Formula; Space group; Case; Functional; Result
GdPt2; Fd-3m; -; the free ion's multiplets; free f ion's effective moment at 300 K 7.9 μB
LaCuC; P42/mmc; (001) surface, another cut; r²SCAN; surface energy 1.7 J/m²
cubic caesium tin bromide; Pm-3m, no. 221; -; r2SCAN+rVV10; formation energy -1.4 eV per atom
Cs2CuSbBr6; R3m, no. 160; -; r2SCAN+rVV10; magnetic moment 0.0 μB per atom
Cu/Pd(100) (T = 345 K, F = 0.001 ML/s); -; -; PBE hop and exchange barriers with kinetic Monte Carlo; atoms swapped into the seed 0.8 %
Cs2PdF4; I4/mmm, no. 139; -; DD-r2SCANH with spin-orbit coupling; theoretical band gap 8.0 eV
Pr2SnO2S3; Pnma; -; HSE06; formation energy -2.1 eV per atom
surface of NC–Si–O–Si–CN dimers strained by −1%; -; -; PBE; "strain and crowding energy 1.08 eV per dimer; ionisation energy 8.27 eV"